Calculated properties

Task: estimate the HSE06 ΔSCF on r2SCAN geometries result for a metal with a share of the trapped electrons at an O vacancy holding one H (charge -1; with two electrons trapped on metals) in amorphous In-Ga-Zn oxide (In:Ga:Zn = 5:1:3) (remark: not checked against measurements; a learned potential made the glass; most sites may ionize in a larger cell; most sites are probably less stable than at charge +1).
Answer: scatter (1σ) of the core-level Ga 2p binding-energy shift (over 4 sites where that is Ga) 0.30 eV and scatter (1σ) of the core-level In 3d binding-energy shift (over 30 sites where that is In) 0.20 eV

Q: What does HSE06 ΔSCF on r2SCAN geometries give for the nearest metal to an H on metal at an O vacancy holding one H (charge -1; with two electrons trapped on metals) in amorphous InGaZnO_x (In/Ga/Zn molar ratio 3/1/2) (remark: not checked against measurements; a learned potential made the glass; most sites may ionize in a larger cell; most sites are probably less stable than at charge +1)?
A: The scatter (1σ) of the core-level Ga 2p binding-energy shift (over 4 sites where that is Ga) is 0.41 eV and the scatter (1σ) of the core-level Zn 2p binding-energy shift (over 9 sites where that is Zn) is 0.29 eV.